DFT results

RhVSb (space group F-43m), neutral missing vanadium atom (Va_V), 24-atom simulation cell by r2SCAN (remark: doubtful) -> electronic density of states near the Fermi level (within about 0.4 eV) 0.538 states/eV per atom, spin polarization near the Fermi level 61.56 %, total magnetic moment per cell 3 μB, largest atomic spin magnetic moment 1.139 μB
RuGeSi(100) slab (space group P4/nmm), 10.2 Å slab by PBEsol -> surface energy per unit area 1.4 J m-2
Sn11AlZr20 (space group Amm2) by HSE06 -> electronic density of states near the Fermi level (within about 0.4 eV) 0.439 states/eV per atom
PtSe(101) slab (space group P4_2/m), 9.6 Å slab by PBEsol -> surface energy per unit area 0.9 J m-2
ordered Mg0.2Cd0.8Se(010) slab (space group Cm), 8.6 Å slab by HSE06 -> computed energy gap 2.5 eV
PdLaGeN(100) slab (space group P4/nmm), 7.9 Å slab by LDA (remark: doubtful: it includes the strain energy of another functional's geometry) -> surface energy per unit area 1.2 J m-2
ordered WS1.5Te0.5 (space group C2/m), two-dimensional (2D) nanosheet, 2-layer slab by HSE12s -> ionization potential 4.7 eV
AgAuPdLa(11-20) slab (space group R3m), 11.5 Å slab by LDA (remark: doubtful: it includes the strain energy of another functional's geometry) -> surface energy per unit area 1.2 J m-2
La5Ga4Al (space group P4/mmm), (101) surface, 14.6 Å film by r2SCAN -> average nearest-neighbor distance 3.084 Å, film thickness t from the outermost nuclear positions 13.54 Å, minimum distance between any two atoms 2.787 Å
InMgCa (space group P-62m) by PET-OMAD-S (machine-learned potential) -> volume 27 Å³ per atom
B1 scandium monoselenide(110) slab, 21.0 Å slab by LDA -> vacuum work function 3.4 eV
Al2GaLa2Ge(11-20) slab (space group P-6m2), 6.5 Å slab by PBEsol -> electronic density of states near the Fermi level (within about 0.2 eV) 0.927 states/eV per atom
Ga2Ni4Y2Sr(110) slab (space group C2/m), 7.6 Å slab by PBEsol -> electronic density of states near the Fermi level (within about 0.2 eV) 0.826 states/eV per atom
Ni2La3Si3(001) slab (space group Cmcm), 7.6 Å slab by N12 -> vacuum work function 3.4 eV
Al2MnV(110) slab (space group F-43m), 4.1 Å slab by LDA (remark: doubtful) -> largest atomic spin magnetic moment 3.307 μB
Nb2BAs (space group P6_3/mmc) by mBEEF -> electronic density of states near the Fermi level (within about 0.4 eV) 0.284 states/eV per atom